Relaxed structures from a DFT study of these cases:
- MoO2Cl2 adsorbed on a full inhibitor layer of butanethiol (bound by BuSH + NH2* → C4H9S* + NH3; 3.4 per nm²) on Si(100)-(2×1), with one NH2 and one H on each dimer, and every NH2 on the same side of the row
- the reaction [C4H9S]* + MoO2Cl2 → Cl* + [C4H9S]MoO2Cl at a full inhibitor layer of butanethiol (bound by BuSH + NH2* → C4H9S* + NH3; 3.4 per nm²) on Si(100)-(2×1), with one NH2 and one H on each dimer, and every NH2 on the same side of the row
- MoO2Cl2 adsorbed on a full inhibitor layer of butanethiol (bound by BuSH + NH2* → C4H9S* + NH3; 3.4 per nm²), less one molecule per cell, on Si(100)-(2×1), with one NH2 and one H on each dimer, and every NH2 on the same side of the row
- the reaction [C4H9S]* + MoO2Cl2 → Cl* + [C4H9S]MoO2Cl at a full inhibitor layer of butanethiol (bound by BuSH + NH2* → C4H9S* + NH3; 3.4 per nm²), less one molecule per cell, on Si(100)-(2×1), with one NH2 and one H on each dimer, and every NH2 on the same side of the row
- the reaction N-H* + MoO2Cl2 → N-MoO2Cl* + HCl at a full inhibitor layer of butanethiol (bound by BuSH + NH2* → C4H9S* + NH3; 3.4 per nm²), less one molecule per cell, on Si(100)-(2×1), with one NH2 and one H on each dimer, and every NH2 on the same side of the row
- the reaction N-H* + MoO2Cl2 → N-MoOCl2(OH)* at a full inhibitor layer of butanethiol (bound by BuSH + NH2* → C4H9S* + NH3; 3.4 per nm²), less one molecule per cell, on Si(100)-(2×1), with one NH2 and one H on each dimer, and every NH2 on the same side of the row

They can include metastable forms and reference structures, such as a clean host or a free molecule. Learned potentials proposed many of the starting structures, and made any amorphous part.

A slab (C12Cl2H49MoNO2S3Si56), relaxed in r2SCAN+rVV10 with the first 32 atoms held:
126
Lattice="10.8715 0 0 0 10.8715 0 0 0 30" pbc="T T F"
H 0.806 0.806 6.005
H 6.239 0.804 6
H 1.912 1.912 6.005
H 7.35 1.914 6
H 3.524 3.524 6.005
H 8.957 3.522 6
H 4.63 4.63 6.005
H 10.068 4.632 6
H 0.804 6.239 6
H 6.242 6.242 6.005
H 7.348 7.348 6.005
H 1.914 7.35 6
H 3.522 8.957 6
H 8.959 8.959 6.005
H 4.632 10.068 6
H 10.066 10.066 6.005
Si 0 0 6.928
Si 5.436 0 6.928
Si 2.718 2.718 6.928
Si 8.154 2.718 6.928
Si 0 5.436 6.928
Si 5.436 5.436 6.928
Si 2.718 8.154 6.928
Si 8.154 8.154 6.928
Si 4.077 1.359 8.287
Si 9.513 1.359 8.287
Si 1.359 4.077 8.287
Si 6.795 4.077 8.287
Si 4.077 6.795 8.287
Si 9.513 6.795 8.287
Si 1.359 9.513 8.287
Si 6.795 9.513 8.287
Si 8.134 0.024 9.644
Si 5.461 2.693 9.646
Si 10.844 2.745 9.639
Si 8.17 5.418 9.646
Si 2.695 5.457 9.64
Si 0.019 8.133 9.65
Si 5.416 8.174 9.64
Si 2.744 10.844 9.64
Si 1.356 1.358 10.902
Si 4.078 4.08 10.917
Si 6.789 6.799 10.93
Si 9.509 9.518 10.931
Si 6.807 1.362 11.086
Si 9.506 4.079 11.079
Si 1.356 6.785 11.081
Si 4.085 9.507 11.077
Si 0.007 0.012 12.237
Si 2.716 2.71 12.215
Si 5.43 5.433 12.247
Si 8.146 8.161 12.253
Si 8.161 2.728 12.496
Si 10.859 5.43 12.483
Si 2.731 8.133 12.466
Si 5.455 10.861 12.472
Si 9.589 1.29 13.747
Si 4.02 1.427 13.683
Si 1.413 3.976 13.712
Si 6.726 4.164 13.742
Si 4.146 6.715 13.745
Si 9.434 6.873 13.734
Si 1.31 9.573 13.686
Si 6.857 9.434 13.76
Si 2.268 0.46 14.895
Si 4.923 3.214 14.917
Si 3.21 4.887 14.93
Si 10.393 8.676 14.907
Si 0.55 2.154 14.963
Si 7.648 5.955 14.975
Si 5.908 7.657 14.999
Si 8.687 10.353 14.955
H 2.686 0.1 16.277
H 5.22 2.879 16.337
H 8.064 5.549 16.347
H 0.723 6.074 16.335
H 10.749 8.378 16.315
H 6.155 0.222 16.474
N 0.318 2.585 16.67
H 0.85 3.449 16.86
S 5.198 8.308 16.92
H 6.97 1.712 17.007
S 2.762 4.978 17.035
H 1.849 7.207 17.107
S 8.452 10.672 17.063
C 6.831 0.651 17.22
C 1.407 6.21 17.18
H 5.574 6.084 17.751
H 9.699 6.931 17.878
H 4.223 0.311 18.049
H 7.015 7.109 17.954
O 0.7 10.791 17.954
C 5.931 7.066 18.066
Mo 0.392 1.547 18.295
C 0.675 6.022 18.502
C 6.291 0.414 18.62
H 4.717 1.904 18.601
H 0.263 5.007 18.556
H 10.826 8.051 18.619
C 10.422 7.035 18.696
C 4.835 0.833 18.794
Cl 7.058 4.051 18.783
H 6.375 10.217 18.839
O 1.721 2.191 19.107
H 7.984 3.206 19.114
H 3.488 7.955 19.211
H 1.39 6.104 19.328
H 6.917 0.932 19.353
H 3.707 6.228 19.422
C 5.531 7.337 19.508
Cl 9.556 1.847 19.822
C 4.041 7.204 19.788
H 5.886 8.327 19.816
C 9.712 6.859 20.031
H 9.267 5.865 20.113
H 6.078 6.612 20.122
H 8.913 7.595 20.149
C 4.341 0.496 20.194
H 3.287 0.743 20.315
H 4.469 10.301 20.397
H 10.407 6.986 20.865
H 4.907 1.046 20.951
C 3.714 7.341 21.268
H 2.64 7.28 21.448
H 4.061 8.299 21.662
H 4.195 6.551 21.849

A slab (C12ClH48MoNO2S3Si56), relaxed in r2SCAN+rVV10 with the first 32 atoms held:
124
Lattice="10.8715 0 0 0 10.8715 0 0 0 30" pbc="T T F"
H 0.806 0.806 6.005
H 6.239 0.804 6
H 1.912 1.912 6.005
H 7.35 1.914 6
H 3.524 3.524 6.005
H 8.957 3.522 6
H 4.63 4.63 6.005
H 10.068 4.632 6
H 0.804 6.239 6
H 6.242 6.242 6.005
H 7.348 7.348 6.005
H 1.914 7.35 6
H 3.522 8.957 6
H 8.959 8.959 6.005
H 4.632 10.068 6
H 10.066 10.066 6.005
Si 0 0 6.928
Si 5.436 0 6.928
Si 2.718 2.718 6.928
Si 8.154 2.718 6.928
Si 0 5.436 6.928
Si 5.436 5.436 6.928
Si 2.718 8.154 6.928
Si 8.154 8.154 6.928
Si 4.077 1.359 8.287
Si 9.513 1.359 8.287
Si 1.359 4.077 8.287
Si 6.795 4.077 8.287
Si 4.077 6.795 8.287
Si 9.513 6.795 8.287
Si 1.359 9.513 8.287
Si 6.795 9.513 8.287
Si 8.134 0.022 9.646
Si 5.465 2.691 9.644
Si 10.848 2.742 9.641
Si 8.174 5.413 9.642
Si 2.694 5.457 9.641
Si 5.412 8.179 9.638
Si 2.737 10.848 9.643
Si 0.019 8.139 9.651
Si 1.351 1.358 10.918
Si 4.08 4.074 10.911
Si 6.793 6.8 10.913
Si 9.513 9.525 10.939
Si 6.804 1.356 11.089
Si 9.51 4.075 11.077
Si 1.358 6.793 11.079
Si 4.078 9.512 11.076
Si 2.73 2.703 12.221
Si 5.43 5.441 12.224
Si 8.149 8.152 12.241
Si 10.868 0.022 12.267
Si 8.168 2.716 12.492
Si 10.865 5.432 12.474
Si 2.724 8.147 12.472
Si 5.445 10.858 12.477
Si 4.013 1.416 13.714
Si 1.435 3.993 13.695
Si 6.725 4.16 13.701
Si 4.156 6.727 13.727
Si 9.436 6.865 13.726
Si 6.86 9.424 13.739
Si 1.299 9.579 13.715
Si 9.581 1.3 13.794
Si 2.244 0.472 14.941
Si 4.932 3.228 14.896
Si 3.232 4.909 14.923
Si 7.654 5.925 14.948
Si 10.371 8.669 14.916
Si 0.561 2.203 14.966
Si 5.932 7.636 14.982
Si 8.655 10.339 14.97
H 2.615 0.11 16.342
H 6.07 0.366 16.342
H 5.265 2.941 16.315
H 8.068 5.486 16.314
H 10.712 8.35 16.324
N 0.384 2.779 16.625
H 0.784 6.154 16.556
H 1 3.598 16.765
H 7.036 1.733 16.95
H 2.078 7.325 16.895
S 5.214 8.191 16.927
S 2.885 5.059 17.042
C 6.749 0.696 17.135
S 8.276 10.55 17.065
C 1.626 6.384 17.218
H 7.307 7.275 17.701
H 4.206 1.405 17.915
H 5.947 6.163 17.998
C 6.281 7.202 18.062
O 0.387 0.351 18.329
H 10.08 7.233 18.274
Mo 0.075 2.015 18.364
C 6.094 0.538 18.497
H 0.415 8.472 18.565
H 5.725 10.384 18.585
C 4.936 1.504 18.727
H 5.302 2.536 18.687
C 1.176 6.453 18.671
C 0.075 7.485 18.897
H 0.829 5.465 18.994
Cl 8.887 2.61 19.166
H 6.843 0.678 19.283
H 2.039 6.694 19.299
O 1.202 2.774 19.364
H 4.157 8.408 19.446
C 6.195 7.72 19.488
H 6.653 8.712 19.54
H 4.348 6.762 20.018
H 3.829 0.238 20.092
C 4.251 1.246 20.062
H 6.821 7.06 20.102
C 4.789 7.764 20.069
H 3.437 1.951 20.234
C 10.52 7.557 20.356
H 9.736 8.303 20.499
H 10.141 6.594 20.705
H 4.962 1.333 20.888
H 0.491 7.834 20.995
C 4.779 8.276 21.502
H 5.208 9.279 21.557
H 3.766 8.326 21.904
H 5.367 7.627 22.155

A slab (C12H49NS3Si56), relaxed in r2SCAN+rVV10 with the first 32 atoms held:
121
Lattice="10.8715 0 0 0 10.8715 0 0 0 27.5" pbc="T T F"
H 0.806 0.806 6.005
H 6.239 0.804 6
H 1.912 1.912 6.005
H 7.35 1.914 6
H 3.524 3.524 6.005
H 8.957 3.522 6
H 4.63 4.63 6.005
H 10.068 4.632 6
H 0.804 6.239 6
H 6.242 6.242 6.005
H 7.348 7.348 6.005
H 1.914 7.35 6
H 3.522 8.957 6
H 8.959 8.959 6.005
H 4.632 10.068 6
H 10.066 10.066 6.005
Si 0 0 6.928
Si 5.436 0 6.928
Si 2.718 2.718 6.928
Si 8.154 2.718 6.928
Si 0 5.436 6.928
Si 5.436 5.436 6.928
Si 2.718 8.154 6.928
Si 8.154 8.154 6.928
Si 4.077 1.359 8.287
Si 9.513 1.359 8.287
Si 1.359 4.077 8.287
Si 6.795 4.077 8.287
Si 4.077 6.795 8.287
Si 9.513 6.795 8.287
Si 1.359 9.513 8.287
Si 6.795 9.513 8.287
Si 8.13 0.023 9.641
Si 5.457 2.697 9.647
Si 10.848 2.739 9.639
Si 8.169 5.419 9.648
Si 2.699 5.458 9.643
Si 0.024 8.133 9.645
Si 5.411 8.176 9.644
Si 2.746 10.843 9.644
Si 1.362 1.356 10.909
Si 4.08 4.083 10.929
Si 6.785 6.802 10.934
Si 9.512 9.517 10.919
Si 6.788 1.349 11.079
Si 9.507 4.074 11.071
Si 1.371 6.8 11.079
Si 4.082 9.506 11.089
Si 2.72 2.709 12.227
Si 8.149 8.169 12.243
Si 0.011 10.869 12.231
Si 5.431 5.442 12.266
Si 8.151 2.705 12.465
Si 0.009 5.432 12.451
Si 2.732 8.146 12.499
Si 5.442 10.858 12.493
Si 9.599 1.298 13.707
Si 3.992 1.41 13.719
Si 1.431 4.009 13.698
Si 6.725 4.124 13.723
Si 9.448 6.854 13.686
Si 1.295 9.585 13.726
Si 4.163 6.736 13.79
Si 6.88 9.448 13.771
Si 2.17 0.538 14.926
Si 4.906 3.214 14.91
Si 7.696 5.895 14.917
Si 10.365 8.637 14.903
Si 0.473 2.267 14.956
Si 3.213 4.912 14.952
Si 6.022 7.609 14.984
Si 8.717 10.374 14.953
H 2.509 0.188 16.335
H 5.214 2.879 16.328
H 8.099 5.555 16.313
H 2.071 7.371 16.307
H 10.675 8.264 16.312
H 8.156 2.254 16.38
N 10.858 2.823 16.519
H 5.553 10.295 16.497
H 6.681 1.379 16.833
H 4.02 9.468 16.817
H 0.591 3.5 16.972
S 2.76 5.163 17.046
C 7.72 1.565 17.11
S 5.909 7.985 17.087
S 8.629 10.845 17.051
H 10.534 2.123 17.175
C 5.046 9.595 17.171
C 2.406 6.952 17.259
H 3.358 7.415 17.525
H 1.16 9.255 17.801
H 7.348 4.144 17.851
H 4.679 1.285 18.045
H 0.392 6.804 17.996
C 1.364 7.176 18.341
H 3.246 0.379 18.468
C 7.809 2.152 18.511
H 5.963 3.269 18.466
C 7.028 3.456 18.641
C 5.067 10.112 18.601
C 1.259 8.654 18.713
C 4.29 0.544 18.753
H 8.86 2.332 18.763
H 6.109 10.252 18.912
H 10.01 8.673 19.149
H 7.439 1.422 19.24
H 1.622 6.594 19.232
H 2.195 8.97 19.187
H 4.644 9.352 19.268
C 0.081 8.934 19.636
H 0.029 9.99 19.907
C 7.215 4.115 20
H 6.661 5.054 20.06
C 4.352 1.1 20.169
H 3.819 2.05 20.245
H 8.269 4.336 20.186
H 5.385 1.272 20.481
H 0.157 8.351 20.557
H 6.864 3.466 20.806
H 3.903 0.405 20.883

A slab (C12Cl2H49MoNO2S3Si56), relaxed in r2SCAN+rVV10 with the first 32 atoms held:
126
Lattice="10.8715 0 0 0 10.8715 0 0 0 30" pbc="T T F"
H 0.806 0.806 6.005
H 6.239 0.804 6
H 1.912 1.912 6.005
H 7.35 1.914 6
H 3.524 3.524 6.005
H 8.957 3.522 6
H 4.63 4.63 6.005
H 10.068 4.632 6
H 0.804 6.239 6
H 6.242 6.242 6.005
H 7.348 7.348 6.005
H 1.914 7.35 6
H 3.522 8.957 6
H 8.959 8.959 6.005
H 4.632 10.068 6
H 10.066 10.066 6.005
Si 0 0 6.928
Si 5.436 0 6.928
Si 2.718 2.718 6.928
Si 8.154 2.718 6.928
Si 0 5.436 6.928
Si 5.436 5.436 6.928
Si 2.718 8.154 6.928
Si 8.154 8.154 6.928
Si 4.077 1.359 8.287
Si 9.513 1.359 8.287
Si 1.359 4.077 8.287
Si 6.795 4.077 8.287
Si 4.077 6.795 8.287
Si 9.513 6.795 8.287
Si 1.359 9.513 8.287
Si 6.795 9.513 8.287
Si 8.126 0.02 9.641
Si 5.453 2.692 9.649
Si 10.851 2.741 9.643
Si 8.178 5.417 9.643
Si 2.696 5.453 9.641
Si 0.022 8.126 9.645
Si 5.413 8.183 9.644
Si 2.744 10.855 9.645
Si 1.364 1.366 10.924
Si 4.065 4.069 10.928
Si 6.803 6.808 10.916
Si 9.503 9.507 10.915
Si 6.784 1.342 11.085
Si 9.511 4.073 11.077
Si 1.367 6.788 11.078
Si 4.085 9.527 11.086
Si 5.443 5.438 12.209
Si 0.004 10.86 12.213
Si 2.713 2.712 12.275
Si 8.151 8.163 12.258
Si 5.435 0.001 12.523
Si 8.153 2.698 12.46
Si 0.007 5.426 12.474
Si 2.727 8.16 12.463
Si 9.599 1.278 13.698
Si 6.713 4.128 13.682
Si 4.18 6.747 13.693
Si 9.456 6.855 13.712
Si 1.288 9.581 13.698
Si 3.994 1.436 13.785
Si 1.414 4.005 13.765
Si 6.871 9.44 13.786
Si 3.22 4.996 14.903
Si 7.682 5.881 14.89
Si 10.396 8.631 14.929
Si 2.188 0.473 14.968
Si 0.492 2.194 14.977
Si 4.92 3.275 14.951
Si 6.002 7.578 14.966
Si 8.716 10.351 14.957
H 5.336 2.981 16.341
H 8.027 5.501 16.29
H 10.774 8.29 16.333
H 2.515 10.866 16.338
H 7.79 2.114 16.437
H 9.958 3.254 16.494
N 10.728 2.596 16.613
Cl 2.636 5.827 16.734
H 5.165 9.982 16.825
H 6.455 1.066 16.927
H 10.299 1.745 16.999
S 5.885 7.699 17.085
S 8.567 10.772 17.058
C 7.474 1.371 17.178
H 3.793 8.904 17.152
C 4.821 9.142 17.437
Cl 2.807 2.557 17.559
H 7.038 3.951 18.043
S 10.244 5.097 18.145
H 0.561 7.169 18.26
H 8.955 7.701 18.485
C 7.553 1.932 18.591
H 5.67 2.99 18.575
H 4.611 0.708 18.659
Mo 0.961 3.435 18.659
H 8.599 2.139 18.846
C 6.726 3.2 18.778
C 4.925 9.476 18.917
C 10.783 6.646 18.966
H 3.143 10.687 18.968
H 10.569 9.42 19.16
H 5.982 9.569 19.187
H 7.218 1.167 19.299
C 4.195 10.766 19.262
O 0.169 2.167 19.449
C 9.595 7.509 19.354
H 4.526 8.642 19.505
O 1.733 4.356 19.846
H 0.505 6.368 19.835
H 8.149 9.812 19.796
C 10.07 8.837 19.942
H 8.979 6.972 20.083
C 6.876 3.768 20.181
H 6.282 4.674 20.306
H 7.92 4.014 20.387
C 8.932 9.651 20.54
C 4.294 0.255 20.736
H 10.826 8.644 20.712
H 3.792 1.2 20.945
H 6.544 3.046 20.932
H 9.278 10.629 20.878
H 5.337 0.352 21.049
H 8.482 9.133 21.39
H 3.835 10.357 21.36

A slab (C8ClH40NS2Si56), relaxed in r2SCAN+rVV10 with the first 32 atoms held:
108
Lattice="10.8715 0 0 0 10.8715 0 0 0 30" pbc="T T F"
H 0.806 0.806 6.005
H 6.239 0.804 6
H 1.912 1.912 6.005
H 7.35 1.914 6
H 3.524 3.524 6.005
H 8.957 3.522 6
H 4.63 4.63 6.005
H 10.068 4.632 6
H 0.804 6.239 6
H 6.242 6.242 6.005
H 7.348 7.348 6.005
H 1.914 7.35 6
H 3.522 8.957 6
H 8.959 8.959 6.005
H 4.632 10.068 6
H 10.066 10.066 6.005
Si 0 0 6.928
Si 5.436 0 6.928
Si 2.718 2.718 6.928
Si 8.154 2.718 6.928
Si 0 5.436 6.928
Si 5.436 5.436 6.928
Si 2.718 8.154 6.928
Si 8.154 8.154 6.928
Si 4.077 1.359 8.287
Si 9.513 1.359 8.287
Si 1.359 4.077 8.287
Si 6.795 4.077 8.287
Si 4.077 6.795 8.287
Si 9.513 6.795 8.287
Si 1.359 9.513 8.287
Si 6.795 9.513 8.287
Si 8.131 0.02 9.642
Si 5.458 2.694 9.646
Si 10.847 2.741 9.641
Si 8.17 5.42 9.647
Si 2.698 5.458 9.641
Si 0.021 8.133 9.645
Si 5.414 8.176 9.646
Si 2.746 10.846 9.643
Si 1.359 1.355 10.91
Si 4.079 4.08 10.921
Si 6.793 6.804 10.935
Si 9.509 9.513 10.923
Si 6.789 1.347 11.081
Si 9.505 4.074 11.074
Si 1.369 6.8 11.076
Si 4.086 9.513 11.088
Si 2.723 2.707 12.226
Si 0.009 10.865 12.23
Si 5.436 5.435 12.251
Si 8.152 8.166 12.26
Si 8.15 2.701 12.468
Si 0 5.44 12.453
Si 2.728 8.155 12.484
Si 5.448 10.859 12.503
Si 9.595 1.287 13.708
Si 3.995 1.419 13.725
Si 1.412 3.997 13.689
Si 6.725 4.127 13.722
Si 4.165 6.743 13.75
Si 9.455 6.86 13.712
Si 1.297 9.587 13.723
Si 6.88 9.443 13.79
Si 2.176 0.536 14.924
Si 4.903 3.23 14.919
Si 3.203 4.926 14.887
Si 7.694 5.89 14.927
Si 10.395 8.633 14.939
Si 0.468 2.253 14.955
Si 6.006 7.592 14.987
Si 8.724 10.361 14.97
H 2.518 0.183 16.331
H 7.917 2.181 16.344
H 5.195 2.91 16.341
H 8.08 5.53 16.323
H 10.754 8.267 16.34
N 10.813 2.787 16.512
H 5.178 10.125 16.462
Cl 2.616 5.391 16.847
H 6.542 1.216 16.915
H 0.555 3.4 17.033
H 3.781 9.172 16.988
C 7.578 1.489 17.122
H 10.416 2.077 17.115
S 5.823 7.887 17.09
S 8.603 10.84 17.063
C 4.821 9.414 17.215
H 7.045 4.074 17.857
H 4.415 1.13 18.031
C 7.708 2.128 18.498
H 3.075 0.166 18.606
H 5.778 3.086 18.552
C 4.96 10 18.612
H 8.755 2.401 18.67
C 6.831 3.365 18.663
C 4.129 0.395 18.793
H 6.017 10.213 18.803
H 7.454 1.389 19.266
H 4.655 9.25 19.35
C 7.042 4.041 20.01
H 8.08 4.358 20.13
H 6.41 4.925 20.112
C 4.283 1.001 20.181
H 3.708 1.923 20.279
H 5.329 1.236 20.394
H 6.804 3.361 20.832
H 3.938 0.307 20.95
